{"formula": "Ti2NbGe2", "sg": "P4/mbm, #127", "case": "C interstitial", "xc": "r2SCAN", "Eb of one added C atom [eV]": 0.35, "volume change on inserting one C atom [Å^3]": 6.2, "change in the cell's net magnetic moment due to a single carbon interstitial [μB]": 0.00}
{"formula": "TiCoPt2", "sg": "P4/mmm", "xc": "r2SCAN", "elastic shear modulus [GPa]": 126, "modulus of elasticity in tension [GPa]": 319}
{"formula": "Nb5S8(10-10) slab", "sg": "P6_3/mmc, #194", "xc": "r2SCAN", "γ_surf [J m⁻²]": 1.11}
{"formula": "HfTe4", "sg": "P4/mcc, #124", "xc": "HSE06", "atomic volume [A^3/atom]": 31.8}
{"formula": "YRhO3(001) slab", "sg": "Pnma, #62", "xc": "PBEsol", "γ_surf [J m⁻²]": 1.76}
{"formula": "CaFeO2", "sg": "P-421m", "xc": "r2SCAN+U+rVV10", "bulk modulus [GPa]": 113}
{"formula": "Ni2Pd(001) slab", "sg": "I4_1/amd, #141", "xc": "r2SCAN", "γ_surf [J m⁻²]": 1.83}
{"formula": "Ga7AlP8", "sg": "F-43m", "case": "Sn on Ga's site", "xc": "the study of a defect in HSE06 (with r2SCAN's lattice and size correction)", "ionisation energy of the defect's deepest level with respect to the nearer band edge (HSE06) [eV]": 0.05, "HSE06 tin donor ionization energy [eV]": 0.05}